First-principles data

| compound | space group | case | theory | remark | result |
|---|---|---|---|---|---|
| PdNi6Al | P4/mmm | -1.6% biaxial strain in the (001) plane | DFT-PBEsol | - | density of states within about 0.2 eV of the Fermi level 1.288 states/eV per atom; spin polarisation near the Fermi level -55.22 %; largest spin moment on one atom 0.438 μB; energy relative to the unstrained cell 4.622 meV/atom; mean in-plane stress, positive in tension -4.034 GPa |
| SnCdAu$_{2}$Te$_{4}$ | I$\bar{4}$2m, #121 | at p = 1 GPa | DFT-PBEsol | - | density of states within about 0.2 eV of the Fermi level 0.130 states/eV per atom |
| NbTiO$_{4}$ | I$\bar{4}$m2, #119 | - | DFT-PBE | - | density of states within about 0.2 eV of the Fermi level 0.566 states/eV per atom; spin polarisation near the Fermi level 59.05 %; largest spin moment on one atom 0.355 μB |
| TiTa2 | P-3m1 | - | DFT-PBEsol | - | density of states within about 0.2 eV of the Fermi level 1.591 states/eV per atom |
| Ti$_{2}$ZrHf$_{2}$N$_{5}$ | Imm2, #44 | -0.8% (100) biaxial strain | DFT (LDA) | - | density of states within about 0.2 eV of the Fermi level 0.355 states/eV per atom; energy relative to the unstrained cell 2.548 meV/atom; mean in-plane stress, positive in tension -5.006 GPa |
| Ni$_{3}$PtGe$_{2}$Si$_{2}$ | Pm, #6 | +1.5% (001) biaxial strain | DFT (LDA) | - | density of states within about 0.2 eV of the Fermi level 0.300 states/eV per atom |
| B1 InSb | - | -0.5% uniaxial deformation along [111] | PW91 | doubtful: the k-mesh, or the interpolation on it, may be too coarse | density of states within about 0.2 eV of the Fermi level 0.622 states/eV per atom; mean Fermi velocity 9.967 10⁵ m/s |
| NbTiSi$_{4}$ | Amm2, #38 | - | DFT-PBEsol | - | density of states within about 0.2 eV of the Fermi level 0.441 states/eV per atom |
| Pt$_{3}$Ru$_{7}$ | Amm2, #38 | -1.2% uniaxial deformation along [001] | DFT-PBEsol | - | density of states within about 0.2 eV of the Fermi level 1.014 states/eV per atom; energy relative to the unstrained cell 2.858 meV/atom; uniaxial stress, positive in tension -5.478 GPa |
| rock salt TaC | - | +3% uniaxial deformation along [001] | DFT-PBEsol | - | density of states within about 0.2 eV of the Fermi level 0.322 states/eV per atom; mean Fermi velocity 9.388 10⁵ m/s; uniaxial stress, positive in tension 19.97 GPa |
| MnP-type PtSi | - | -1% (001) biaxial strain | DFT-PBE | - | density of states within about 0.2 eV of the Fermi level 0.250 states/eV per atom; energy relative to the unstrained cell 2.663 meV/atom; mean in-plane stress, positive in tension -2.675 GPa |
| NbHf$_{2}$TiC$_{4}$ | C2/m, #12 | +0.8% (100) biaxial strain | DFT-PBEsol | - | density of states within about 0.2 eV of the Fermi level 0.239 states/eV per atom; energy relative to the unstrained cell 2.585 meV/atom; mean in-plane stress, positive in tension 4.506 GPa |